Simulation summary

## YFe2Sn2 in I4/mmm, on the lattice of YPd2Sn2
DFT (r2SCAN) results
mean nearest-neighbour (NN) spacing: 2.786 Å
mean bond length between the Fe site and its 4 nearest neighbours: 2.616 Å

## Zr2RuGe2 in P4/mbm
PBEsol+DMFT results
long-time d-shell moment in the paramagnet (maximum over sites): 0.054 Bohr magnetons
highest instantaneous on-site magnetic moment of the d electrons: 1.490 Bohr magnetons
quasiparticle mass enhancement 1/Z: 1.052